Computed values

Rh3Si2 [P-3m1, #164], under biaxial strain of +3% in the (10-10) plane / MACE-MPA-0 (machine-learned potential) / cell volume per atom 14.6 Å^3/atom